- AgBaP7 (P21/m, monoclinic): HSE06 computed least direct gap 1.91 eV
- Si(111) terminated with 1/3 ML each of CH3, H and I at −1.5% strain: r²SCAN ionisation potential 4.71 eV, electron affinity 4.09 eV